Simulation summary

Within r²SCAN, a Ga atom (bonded to 5 O; 3.80 Å from the defect) at interstitial H (charge -1; as H on metal; nearest metals Ga at 1.7 Å, Ga at 1.9 Å, Ga at 2.7 Å, Ga at 3.3 Å and Ga at 3.4 Å) in a-GaZnO (Ga:Zn = 5:1) (remark: not checked against measurements; a learned potential made the glass; usually not the lowest form at this charge; without the cell's charged background, about 0.2 eV higher per unit of positive charge; with the core hole its sign may differ) is found to have an initial-state Ga 1s binding energy relative to the average for gallium in the defect-free film of -0.09 eV and an initial-state chemical shift of the Ga 1s XPS binding energy from the same atom's defect-free value of 0.02 eV.

the loss of one Cl atom from adsorbed SiCl2I to the Si/Ti-terminated Ti5Si3(0001) surface, leaving SiClI* and Cl* was studied in rev-vdW-DF2 (remark: the program warned about an electronic state; the barrier may be too low, as DFT didn't follow the whole path), where its stretched Si-Cl bond length in the TS geometry (bond breaking) equals 3.15 Å, its absolute value of the transition-state imaginary frequency, frozen slab equals 22 cm-1, its net QTAIM charge on the adsorbate in the transition state equals -1.39 e and its ΔE_ZPE‡ for the forward reaction equals -0.02 eV.

aluminium phosphide (F-43m) (sheared along [1-10] on (111), cell otherwise free to relax) was studied in HSE06 on r2SCAN geometries (remark: on a coarse k-mesh that may miss the band edges), where its bandgap at the r2SCAN peak stress equals 0.00 eV.

Pt_Si–Ge_Si in diamond cubic silicon (Fd-3m) (overall spin moment 1 μB when the defect charge is +1, 0 μB when it is 0) was studied in r²SCAN (remark: the spin is unsure; the pair isn't bound at some charges; other motions may carry the capture; the carrier changes its orbital on the way; such barriers missed their lab check, and real ones can be far lower), where its Marcus-theory energy barrier to electron capture, initial charge +1 equals 0.30 eV.

The band of the O-C stretch of CH3 bonded to O (3 modes per cell) at the reacting site after the step O-H* + Si(nPr)(OMe)3 → O-Si(nPr)(OMe)2* + MeOH on amorphous SiO2 surface with 4.1 OH groups per nm² (1.5 nm² surface cell) was studied in r2SCAN+rVV10 (remark: one small patch, and a learned potential made the glass; the product may have lower forms), where its average bond length for the stretching mode equals 1.437 Å, its Cartesian harmonic force constant k coupling the two atoms along their bond equals 19.5 eV/Å² and its contrib. of named motion to band equals 35 %.

Within r²SCAN, Si on In's site next to interstitial O in bixbyite In2O3 (Ia-3) (charge -1, C1 symmetry, local vibrational mode: the 4th highest of 6 found about its light atoms, mainly a stretch of O-Si) (remark: its lab check passed, but had no case like this; further local modes may be missing) is found to have a harmonic frequency of 801 cm-1, a harmonic vibrational frequency with silicon-30 substituted for the defect's silicon-28 atom of 797 cm-1 and an ω_harm (¹⁶O→¹⁸O, one O at 1.66 Å from defect Si) of 775 cm-1.

Mg_i in rhombohedral bismuth(III) telluride (R-3m) was studied in r2SCAN+rVV10 with HSE06 band edges + a hydrogenic model with r2SCAN's band mass (remark: a lower state may be missing; spin-orbit coupling matters here, and is left out; this method missed its lab check), where its charge-state transition level (2+/+) referenced to the VBM equals 0.84 eV, its charge-state transition level (2+/+) under the CBM equals 0.00 eV, its charge-state transition level (+/0) referenced to the VBM equals 0.84 eV and its charge-state transition level (+/0) under the CBM equals 0.00 eV.

a bilayer of HfSSe (Se-Hf-S from the bottom) on HfSe2 midway between AbC AcB and AbC BaC stacking (sites lettered from the bottom, anions in capitals, strained to a common lattice) was studied in optB86b-vdW (remark: not checked against measurements; sensitive to the choice of valence shells), where its total energy relative to the AbC AcB stacking equals 14.24 meV per unit cell and its interlayer gap Δz between the interfacial atomic planes equals 3.206 Å.

H3PO4-assisted hydrolysis of the Si-Br bond of Si(SiH3)3-Br (cluster model of halogen-etched Si) in water (3 added explicit waters, c(etchant) = 1 mol/L, along the associative path) was studied in r2SCAN-D4/SMD//B3LYP-D4 (remark: this method missed its lab check; no saddle was found, so a constrained structure stands in for it), where its first transition-state free energy referenced to the reactants at infinite separation (silicon–oxygen bond formation, 25 °C) equals 36.8 kJ mol⁻¹.

Si on C's site next to interstitial C in C (Fd-3m) (charge +1, spin 1/2, about Cs symmetry, nucleus: C with 4 C at 1.51 to 1.55 Å, 2.3 Å from the atom with the most spin, mean of 2 alike) was studied in r2SCAN on HSE06 geometries, where its spin-up minus spin-down electron count in the atom's Voronoi cell equals 0.035 electrons.

loss of H from cyclo[C(C(CH)(CH3))CHCHC(CH3)(O)CHCH]* to the surface, giving cyclo[C(C(CH)(CH3))CCHC(CH3)(O)CHCH]* + H*, on Ru(10-11) was studied in r2SCAN+rVV10//rev-vdW-DF2 (remark: the same calculation in rev-vdW-DF2 missed its lab check), where its forward activation barrier from the adsorbed reactant equals 0.39 eV.

Within r²SCAN, a Si dangling bond (backed by two Si and one O) near the interface of HfO2 on Si(001) (0.4 Å into the Si from interface 1, the upper (001) face of Si against HfO2, total charge 0, reaction: Si• + H2 → Si-H + H) (remark: one path at one site in one model; the same calculation in HSE06 missed its lab check) is found to have a total-energy change from separated reactants to separated products of 1.04 eV.

The removal of one surface atom as ZrF4(g) on F-covered ZrN(100) at a coverage of 4.8 F atoms/nm², starting from the clean surface (0.84 nm² supercell) was studied in rev-vdW-DF2//r2SCAN+rVV10 (remark: not checked against measurements; an upper bound), where its ΔE_rem (minimum over sites found, any ligands supplied by the surface) equals 5.13 eV.

Within r2SCAN on r2SCAN+rVV10 geometries, an O atom (in C6O5W; bonded to C, and to Ti of the surface; one of 2 alike) of reacted W(CO)6 (split into C6O5W (on Si and Ti) and O (on Si and Ti)) on bare C54-TiSi2(001) (coverage 0.64 per nm²) (remark: the thin slab distorts; the surface is metastable, as it has a lower form; other products may be lower) is found to have a ground-state QTAIM charge of O of -1.24 e, an O Bader charge (core-hole state, incl. hole charge) of -0.80 e, an adsorbate Bader electron gain in the core-hole state (overstates charge transfer) of 0.72 and a spread of the O 1s initial-state shifts across like atoms (highest minus lowest) of 0.18 eV.

An O atom (bonded to 1 In and 3 Zn; 3.25 Å from the defect) at an O vacancy with one H 3.4 Å away (charge -1; as H on metal; the missing O was bonded to 4 Zn; the metals nearest to the vacant site are In at 1.8 Å, Zn at 1.9 Å, Zn at 1.9 Å, Zn at 2.7 Å and Zn at 3.1 Å) in a-InZnO (In:Zn = 1:3) was studied in r²SCAN (remark: not checked against measurements; a learned potential made the glass; it may ionize in a larger cell; metals trap two of the electrons, and in HSE06 such forms are almost never as stable as charge +1; without the cell's charged background, about 0.2 eV higher per unit of positive charge; with the core hole its sign may differ), where its initial-state O 1s binding energy relative to the average for oxygen in the defect-free film equals 0.52 eV and its initial-state chemical shift of the O 1s XPS binding energy from the same atom's defect-free value equals 0.10 eV.

Within rev-vdW-DF2, the loss of one Cl atom from adsorbed Al(C2H5)2Cl to the Al/Ru-terminated RuAl(110) surface, leaving Al(C2H5)2* and Cl* is found to have a stretched Al-Cl bond length in the TS geometry (bond breaking) of 2.69 Å, an absolute value of the transition-state imaginary frequency, frozen slab of 97 cm-1, a net QTAIM charge on the adsorbate in the transition state of 0.02 e and a ΔE_ZPE‡ for the forward reaction of -0.03 eV.

N_Ge–Ga_Ge in diamond-cubic germanium (Fd-3m) (at the measured lattice, charge -1, spin 1/2, about C3v symmetry, nucleus: Ge with 4 Ge at 2.44 to 2.50 Å, 2.5 Å from the atom with the most spin, mean of 6 alike) was studied in PBEsol on HSE06 geometries (remark: the cell is far too small for this state; sensitive to the k-mesh; rough, as it's sensitive to the k-mesh; the isotropic part lacks core polarization), where its a_iso(⁷³Ge) equals -11.7 MHz and its b(⁷³Ge) (hyperfine tensor with A∥ = a + 2b) equals -0.47 MHz.

O on C's site at the single Shockley stacking fault (3,1) on (0001) in SiC (P63mc) (4H polytype, Zhdanov numbers counted towards the Si face, charge 0) was studied in r2SCAN (VASP) (remark: not checked against measurements; a lower structure may be missing), where its segregation energy E_seg from a cubic site in the bulk to the site nearest the stacking-fault plane (negative values indicate attraction) equals -0.019 eV and its segregation energy at the most favorable site near the fault (relative to the bulk cubic site, negative if bound) equals -0.136 eV.

Within RPBE ΔSCF on r2SCAN+rVV10 geometries, a Si atom (in C5H13O2Si; bonded to 2 O and C, and to W of the surface) of reacted Si(nPr)(OMe)3 (split into C5H13O2Si (on W) and CH3O (on W)) on clean W(110) surface (adsorbed at a surface density of 0.67 × 10¹⁴ per cm²) (remark: its lab check passed, but had no case like this; other products may be lower) is found to have a BE(Si 2p3/2) relative to the Fermi edge with single-line experimental calibration of 100.82 eV.

an extra Rh atom in amorphous SiOₓ with x = 1.75 (net charge -1, mean of per-cell minimum-energy sites) was studied in r²SCAN (remark: this method missed its lab check; the glass is a bond-switching model), where its shortest Rh–X distance (X = any atom) equals 2.17 Å.

Within HISS, an O vacancy with added 2 F near the interface of amorphous HfO2 on amorphous InGaZnO4 (5.7 Å into the amorphous HfO2 from interface 1) (remark: one site in one model; a lower structure may be missing; not checked against measurements) is found to have a reaction energy of passivation with F2 as the atomic reservoir, EF at midgap of amorphous InGaZnO4 (negative if exothermic) of -4.68 eV and a passivation reaction energy using 2 HF as the source and giving off H2 (negative for exothermic), with EF at mid-gap of amorphous InGaZnO4 of 1.41 eV.

the reaction Al(C2H5)3* → Al(C2H5)2* + C2H5* on Al-terminated θ-CuAl2(001) precovered with 1.1 hfac per nm² (1.83 nm² cell, hfac: hexafluoroacetylacetonate) was studied in optB88-vdW//rev-vdW-DF2 (remark: the same calculation in rev-vdW-DF2 missed its lab check on clean surfaces' barriers; the surface itself rearranges; the clean surface's cell may differ in width), where its change in apparent activation energy relative to the clean surface, both measured from the gas phase equals -0.35 eV.

Co_Al in sapphire (aluminum oxide) (overall spin moment 1 μB when the defect charge is +1, 0 μB when it is 0) was studied in DD-r2SCAN (remark: a lower electronic state was found), where its charge-state transition level (+/0) referenced to the VBM equals 1.77 eV and its charge-state transition level (+/0) under the CBM equals 8.38 eV.

Within harmonic transition-state theory on optB88-vdW//rev-vdW-DF2, the reaction Al(N(CH3)2)2* + ZrF4* → Al(N(CH3)2)2F* + ZrF3* on Al-terminated D023-ZrAl3(110) (remark: the same calculation in rev-vdW-DF2 missed its lab check on barriers) is found to have a log₁₀(k1/s⁻¹), forward step, per site with θ = 1 for each adsorbed reactant, T = 200 °C of 4.3, a log₁₀(k1/s⁻¹), forward step, per site with θ = 1 for each adsorbed reactant, T = 300 °C of 5.8, a log₁₀(k1/s⁻¹), forward step, per site with θ = 1 for each adsorbed reactant, T = 400 °C of 6.9 and a log₁₀(k_−1/s⁻¹), reverse step, per site with θ = 1 for each reacting adsorbate, T = 300 °C of 9.1.